DFT results

r2SCAN gives tungsten carbide (space group P4/nmm) an electronic DOS in a window of about ±0.2 eV centered on the Fermi energy of 0.454 states/eV per atom and an average electron speed at the Fermi level of 7.364 10⁵ m/s.
vdW-DF3-opt2 gives Ti<sub>2</sub>VMo<sub>2</sub> intermetallic (space group R-3m) (at 4 GPa) an electronic DOS in a window of about ±0.2 eV centered on the Fermi energy of 1.266 states/eV per atom.
PBEsol gives Ni<sub>2</sub>PdSn<sub>2</sub> intermetallic (space group P3m1) an electronic DOS in a window of about ±0.2 eV centered on the Fermi energy of 0.447 states/eV per atom.
r2SCAN gives the cobalt nickel arsenide CoNiAs (space group P4/nmm) an electronic DOS in a window of about ±0.2 eV centered on the Fermi energy of 0.302 states/eV per atom.
PBEsol gives AgIrCu<sub>2</sub>Al<sub>2</sub> intermetallic (space group Fmm2) (on the lattice of RuIrCu2Al2) an electronic DOS in a window of about ±0.2 eV centered on the Fermi energy of 0.327 states/eV per atom.
AM05 gives the palladium indium fluoride PdInF<sub>6</sub> (space group P-1) (-2.4% uniaxial strain along [100]) (remark: doubtful: the average over energy may be far from the value at the Fermi level itself, and can even change the other way) an electronic DOS in a window of about ±0.2 eV centered on the Fermi energy of 0.607 states/eV per atom.
WC gives Ti<sub>2</sub>ZnGa intermetallic (space group P4/mmm) (+1.2% biaxial strain in the (001) plane) an electronic DOS in a window of about ±0.2 eV centered on the Fermi energy of 0.908 states/eV per atom and an average electron speed at the Fermi level of 2.375 10⁵ m/s.
r2SCAN predicts that the cobalt nickel silicide Co<sub>2</sub>NiSi<sub>2</sub> (space group P3m1) has an electronic DOS in a window of about ±0.2 eV centered on the Fermi energy of 0.682 states/eV per atom, a spin polarization P close to the Fermi level of -46.59 % and a highest spin magnetic moment among all atomic sites of 1.984 μB.
LDA gives V2MoTiN4 (space group P-6m2) an electronic DOS in a window of about ±0.2 eV centered on the Fermi energy of 0.578 states/eV per atom.
TM predicts that TaAgGa2 (space group P4/mmm) (on the lattice of TaCuGa2) has an electronic DOS in a window of about ±0.2 eV centered on the Fermi energy of 0.228 states/eV per atom and an average electron speed at the Fermi level of 7.579 10⁵ m/s.
HSEsol gives Au5Zn (space group P-62m) an electronic DOS in a window of about ±0.2 eV centered on the Fermi energy of 0.223 states/eV per atom.
PBEsol+SOC predicts that Hf<sub>2</sub>FeIr<sub>3</sub> intermetallic (space group Cmmm) (+1.5% uniaxial strain along [001]) has an electronic DOS in a window of about ±0.2 eV centered on the Fermi energy of 0.818 states/eV per atom, a highest spin magnetic moment among all atomic sites of 1.917 μB and a largest single-atom μ<sub>orb</sub> (magnitude) of 0.078 μB.
LDA gives PtPd3Ge4 (space group Pm) (+3.38% shear strain between [100] and [010]) an electronic DOS in a window of about ±0.2 eV centered on the Fermi energy of 0.274 states/eV per atom.
MS-B86bl predicts that Ti3MoAl2 (space group P-3m1) (+1.5% uniaxial strain along [0001]) (remark: doubtful: the average over energy may be far from the value at the Fermi level itself, and can even change the other way) has an electronic DOS in a window of about ±0.2 eV centered on the Fermi energy of 0.419 states/eV per atom.
PBEsol predicts that C2 N1 Y6 (space group C2/m) (+3% biaxial strain in the (010) plane, other dimensions held) has an electronic DOS in a window of about ±0.2 eV centered on the Fermi energy of 0.943 states/eV per atom, an elastic strain energy of 18.48 meV atom⁻¹ and a ⟨σ<sub>∥</sub>⟩ (tension positive) of 4.288 GPa.
MS2 predicts that Nb6AlGa (space group Pm-3) has an electronic DOS in a window of about ±0.2 eV centered on the Fermi energy of 1.421 states/eV per atom.
r2SCAN+SOC gives the barium copper tin germanide BaCu<sub>2</sub>SnGe (space group I4mm) (+2.4% biaxial strain in the (001) plane, other dimensions held) an electronic DOS in a window of about ±0.2 eV centered on the Fermi energy of 0.402 states/eV per atom.
r2SCAN+D3(BJ) gives Bi1 Ga1 Se2 Te1 (space group R3m) (at 8 GPa) an electronic DOS in a window of about ±0.2 eV centered on the Fermi energy of 0.184 states/eV per atom.
HSE06 gives Sc3Pd2Al4 (space group P-6) (on the lattice of Sc3Pd2In4) an electronic DOS in a window of about ±0.2 eV centered on the Fermi energy of 0.265 states/eV per atom.
r2SCAN-L gives CaPd3Ge (space group Imma) an electronic DOS in a window of about ±0.2 eV centered on the Fermi energy of 0.429 states/eV per atom.
LDA predicts that RuAuCu<sub>4</sub> intermetallic (space group Pmmm) has an electronic DOS in a window of about ±0.2 eV centered on the Fermi energy of 0.638 states/eV per atom.
GAM predicts that the tin germanide Sn<sub>3</sub>Ge (space group I-42d) (on the lattice of Sn3Pb) has an electronic DOS in a window of about ±0.2 eV centered on the Fermi energy of 0.643 states/eV per atom.
v2-sregTM gives Cr2NbWN4 (space group P3m1) an electronic DOS in a window of about ±0.2 eV centered on the Fermi energy of 0.394 states/eV per atom.
r2SCAN predicts that AuCu intermetallic (space group Pm-3m) (+2.4% biaxial strain in the (001) plane, other dimensions held) has an electronic DOS in a window of about ±0.2 eV centered on the Fermi energy of 0.302 states/eV per atom, an average electron speed at the Fermi level of 10.86 10⁵ m/s, an elastic strain energy of 12.97 meV atom⁻¹ and a ⟨σ<sub>∥</sub>⟩ (tension positive) of 6.160 GPa.